rhombohedral ordered GaP0.5As0.5 (R-3m) was studied in PET-OMat-S (machine-learned potential), where its mean atomic volume equals 18.4 Å³ per atom.

Within PBEsol, cubic Be5Pd (F-43m) is found to have a density ρ of 4.770 g/cc, an average nearest-neighbor distance of 2.224 Å, an a of 5.953 Å and an average distance from the Pd site to its 16 nearest neighbors of 2.495 Å. Experiment gives it a = 5.98 Å (C15, ordered). Experiment gives Be5Pd (phase not stated) a density of 4.67 g/cm³ (X-ray density).

Within PBEsol, trigonal ordered In0.5Al0.5N (P3m1) is found to have a mean atomic volume of 12.9 Å³ per atom.

rock-salt TaC (Fm-3m) (at 2 GPa) was studied in PBEsol, where its a equals 4.430 Å, its density ρ equals 14.74 g/cc, its average nearest-neighbor distance equals 2.215 Å, its shortest Ta–neighbor distance in the first coordination shell equals 2.215 Å, its maximum distance from Ta to its first-shell neighbors equals 2.215 Å and its (V − V_0)/V_0 equals -0.571 %. In the lab, TaC (cubic, Fm-3m) at ambient pressure shows a = 4.455 Å and a density of 14.65 g/cm³ (single crystal, 298 K).

Cu (Fm-3m) (-2.4% biaxial strain in the (001) plane, other dimensions held) was studied in PBEsol, where its D(E) averaged from about 0.2 eV below to about 0.2 eV above E_F equals 0.290 states/eV per atom, its average Fermi velocity equals 11.00 10⁵ m/s, its ħω_p (directional average) equals 9.307 eV, its unscreened plasma energy in the basal plane equals 9.300 eV, its intraband plasma frequency ω_p (E ∥ c) equals 9.319 eV and its direction-averaged ρλ equals 6.293 10⁻¹⁶ Ω m². As measured, unstrained Cu (Fm-3m) has a plasma energy of 8.7 eV (Drude fit with constant interband permittivity), a plasma energy of 9 eV (approximate, Drude plasma energy) and a plasma energy of 8.76 eV (Drude fit to optical data).

AlB2-type yttrium diboride (P6/mmm) (+2% uniaxial strain along [11-20]) was studied in PW91, where its D(E) averaged from about 0.2 eV below to about 0.2 eV above E_F equals 0.316 states/eV per atom and its average Fermi velocity equals 6.021 10⁵ m/s.

Within rev-vdW-DF2, ZrPdSi (F-43m) is found to have a calculated minimum vertical band gap of 1.213 eV.

Within MACE-MPA-0 (machine-learned potential), trigonal NiGa2 (P-3m1) is found to have a mean atomic volume of 14.8 Å³ per atom.